{"formula": "zinc-blende CdS", "sg": "F-43m", "xc": "PBEsol", "birefringence n_∥ − n_⊥ relative to the optic axis": 0.000, "lab value": "CdS (hexagonal, P63mc): size of the birefringence = 0.023 (at 589 nm)"}
{"formula": "delafossite CuAlO2", "sg": "R-3m", "case": "at 16 GPa", "xc": "PBEsol", "birefringence n_∥ − n_⊥ relative to the optic axis": -0.414}
{"formula": "Mg2TiSiO6", "sg": "R3", "xc": "PBEsol", "birefringence n_∥ − n_⊥ relative to the optic axis": -0.192}
{"formula": "zinc-blende CdTe", "xc": "PBEsol", "birefringence n_∥ − n_⊥ relative to the optic axis": 0.000}
{"formula": "CuAu-ordered GaAlN2", "sg": "P-4m2", "xc": "PBEsol", "birefringence n_∥ − n_⊥ relative to the optic axis": -0.006}
{"formula": "ordered Ba0.25Sr0.75F2", "sg": "Pm-3m", "xc": "PBEsol", "birefringence n_∥ − n_⊥ relative to the optic axis": 0.000}
{"formula": "CsK3Br4", "sg": "Pm-3m", "xc": "PBEsol", "birefringence n_∥ − n_⊥ relative to the optic axis": 0.000}